Within r²SCAN, anti-CdI2-type Ti2O [P-3m1] is found to have a r2SCAN-calculated λ × mean-squared phonon energy of 338 meV² and an ω_log of 33.2 meV.

Within r²SCAN, ScHfGe₄ [Amm2, orthorhombic] is found to have a r2SCAN-calculated λ × mean-squared phonon energy of 136 meV² and an Allen-Dynes logarithmic average frequency ωln calculated with the r2SCAN functional of 17.9 meV.

Within r²SCAN, Ni3Sn2 [Pnma] is found to have a r2SCAN-calculated λ × mean-squared phonon energy of 75 meV² and an ω_log of 15.8 meV.

Within r²SCAN, TaV₂C [Cmcm, orthorhombic] is found to have a r2SCAN-calculated λ × mean-squared phonon energy of 294 meV² and an Allen-Dynes logarithmic average frequency ωln calculated with the r2SCAN functional of 28.8 meV.

Within r²SCAN, PmAl3 [P63/mmc] is found to have a r2SCAN-calculated λ × mean-squared phonon energy of 215 meV² and an Allen-Dynes logarithmic average frequency ωln calculated with the r2SCAN functional of 21.8 meV.

Within r²SCAN, Hf₃InC₂ [P6₃/mmc, hexagonal] is found to have a r2SCAN-calculated λ × mean-squared phonon energy of 289 meV² and an Allen-Dynes logarithmic average frequency ωln calculated with the r2SCAN functional of 21.2 meV.

Within r²SCAN, ZrRu3C [Pm-3m] is found to have a r2SCAN-calculated λ × mean-squared phonon energy of 136 meV² and an Allen-Dynes logarithmic average frequency ωln calculated with the r2SCAN functional of 22.9 meV.

Within r²SCAN, HfZrO [P2₁/c, monoclinic] is found to have a r2SCAN-calculated λ × mean-squared phonon energy of 172 meV², an Allen-Dynes logarithmic average frequency ωln calculated with the r2SCAN functional of 19.9 meV and a clean-limit depairing current density of 0.00 MA/cm².

Within r²SCAN, ZrCu₂Cd [Fm3̄m, cubic] is found to have a r2SCAN-calculated λ × mean-squared phonon energy of 60 meV² and an Allen-Dynes logarithmic average frequency ωln calculated with the r2SCAN functional of 13.0 meV.

Within r²SCAN, Ti₄BN₂ [Cmcm, orthorhombic] is found to have a r2SCAN-calculated λ × mean-squared phonon energy of 605 meV² and an Allen-Dynes logarithmic average frequency ωln calculated with the r2SCAN functional of 35.3 meV.

W₃NiB₃ [Cmcm, orthorhombic] was studied in r²SCAN, where its r2SCAN-calculated λ × mean-squared phonon energy equals 498 meV² and its ω_log equals 27.0 meV.

Y₃HgTe₂ [Immm, orthorhombic] was studied in r²SCAN, where its r2SCAN-calculated λ × mean-squared phonon energy equals 38 meV² and its Allen-Dynes logarithmic average frequency ωln calculated with the r2SCAN functional equals 9.8 meV.

Within r²SCAN, eta-Hf₃N₂ [R3̄m, rhombohedral] is found to have a r2SCAN-calculated λ × mean-squared phonon energy of 425 meV² and an Allen-Dynes logarithmic average frequency ωln calculated with the r2SCAN functional of 24.4 meV.

Ti3SiO [Cmcm] was studied in r²SCAN, where its r2SCAN-calculated λ × mean-squared phonon energy equals 328 meV² and its Allen-Dynes logarithmic average frequency ωln calculated with the r2SCAN functional equals 29.5 meV.

Yb2Zn17 [R-3m] was studied in r²SCAN, where its r2SCAN-calculated λ × mean-squared phonon energy equals 79 meV² and its Allen-Dynes logarithmic average frequency ωln calculated with the r2SCAN functional equals 12.6 meV.

TbCu4Hg [F-43m] was studied in r²SCAN, where its r2SCAN-calculated λ × mean-squared phonon energy equals 76 meV² and its Allen-Dynes logarithmic average frequency ωln calculated with the r2SCAN functional equals 13.0 meV.

Within r²SCAN, KAgCd [Imma, orthorhombic] is found to have a r2SCAN-calculated λ × mean-squared phonon energy of 20 meV² and an Allen-Dynes logarithmic average frequency ωln calculated with the r2SCAN functional of 6.6 meV.

Within r²SCAN, Sc3RuB7 [Cmcm] is found to have a r2SCAN-calculated λ × mean-squared phonon energy of 914 meV² and an Allen-Dynes logarithmic average frequency ωln calculated with the r2SCAN functional of 44.7 meV.

Ti₂V₂C₃ [C2/m, monoclinic] was studied in r²SCAN, where its r2SCAN-calculated λ × mean-squared phonon energy equals 675 meV² and its Allen-Dynes logarithmic average frequency ωln calculated with the r2SCAN functional equals 41.0 meV.

Within r²SCAN, LiHfAu4 [C2/m] is found to have a r2SCAN-calculated λ × mean-squared phonon energy of 63 meV² and an Allen-Dynes logarithmic average frequency ωln calculated with the r2SCAN functional of 9.1 meV.

Within r²SCAN, Li2Cu7Zn3 [Fmmm] is found to have a r2SCAN-calculated λ × mean-squared phonon energy of 117 meV² and an Allen-Dynes logarithmic average frequency ωln calculated with the r2SCAN functional of 16.7 meV.

Within r²SCAN, Hf₃TaAl₂C₂ [P3m1, trigonal] is found to have a r2SCAN-calculated λ × mean-squared phonon energy of 347 meV² and an Allen-Dynes logarithmic average frequency ωln calculated with the r2SCAN functional of 21.6 meV.

HfCu₄Cd [F4̄3m, cubic] was studied in r²SCAN, where its r2SCAN-calculated λ × mean-squared phonon energy equals 19 meV² and its Allen-Dynes logarithmic average frequency ωln calculated with the r2SCAN functional equals 13.9 meV.

Within r²SCAN, Cu3SeBr2 [Imm2] is found to have a r2SCAN-calculated λ × mean-squared phonon energy of 38 meV² and an ω_log of 8.1 meV.